{"compound": "(100)-oriented LiCr2Mo3O12 surface", "space_group": "P-1", "method": "the study of adsorption in HSE06+D4 (starting from r²SCAN's structures)", "adsorption energy of OH by HSE06+D4 [eV]": 0.01}
{"compound": "thortveitite (scandium disilicate)", "space_group": "C2/m", "system": "(110) surface plane, slab: large", "method": "the study of adsorption in HSE06+D4 (starting from r²SCAN's structures)", "adsorption energy of OH by HSE06+D4 [eV]": 1.96}